Crystal; Space group; Functional; Bulk modulus [GPa]
hexagonal Y₃Mg₂Pd₃; P6₃/mcm, hexagonal; r2SCAN; 65
orthorhombic La₃PdCu₃; Imm2, orthorhombic; r2SCAN; 54
monoclinic CrTi₄S₈; C2/m, monoclinic; r2SCAN; 60
Na2Ba6Si4O15; P21/c; r2SCAN; 82
rhombohedral tristrontium tungstate (Sr₃WO₆); R3̄, rhombohedral; r2SCAN+rVV10; 113
MnRuSb6; C2/m; r2SCAN; 74
Cs2GeSe4; C2/m; r2SCAN+rVV10; 16
tetragonal LiCu₂SbS₄; I4̄2m, tetragonal; r2SCAN; 57